HSE06 predicts that YScTl2S4 [P2/m] has a calculated Eg (direct) of 2.081 eV, a Voigt–Reuss–Hill shear modulus of 29.43 GPa, a modulus of elasticity (Hill average) of 73.99 GPa, a Poisson's ratio (Hill) of 0.257, a longitudinal acoustic velocity (polycrystalline average) of 4.002 km s⁻¹ and a transverse sound velocity vt of the polycrystalline aggregate of 2.288 km s⁻¹.

M11 gives In5AlAs4Sb2 [Pmm2] (sheared by +1.8% between the [010] and [100] axes) a calculated Eg (direct) of 4.346 eV.

MS2 gives Mg4TiSnO8 [P-1] (-1.5% biaxial strain in the (001) plane) a calculated Eg (direct) of 3.094 eV.

HSE06 gives ordered Ba0.5Ca0.5SrZnBi2 [Cm] a calculated Eg (direct) of 0.276 eV.

M06-SX predicts that Pb3CdSe4 [I4/mmm] has a calculated Eg (direct) of 0.797 eV.

HSE06 predicts that BaP2O6 [C2/c] (at the lattice parameters of BaAs2O6) has a calculated Eg (direct) of 6.380 eV.

HSE06 predicts that Pb4CdS4Se [R3m] has a calculated Eg (direct) of 1.013 eV.

rSCAN gives ordered ZnS0.5Se0.25Te0.25 [Pm] a calculated Eg (direct) of 1.108 eV.

HSE06+D3(BJ) predicts that AsH3 [Ama2] has a calculated Eg (direct) of 4.742 eV.

DSH predicts that MgPbZnSe3 [P63mc] (P = 6 GPa) has a calculated Eg (direct) of 2.201 eV.

r2SCAN+D3(BJ) gives S [P3221] (+4.5% biaxial strain in the (11-20) plane, other dimensions held) a calculated Eg (direct) of 1.965 eV.

HSE06 gives ordered Al0.75Ga0.25O [C2] a calculated Eg (direct) of 3.704 eV and a median optical transition energy E_med of 8.540 eV.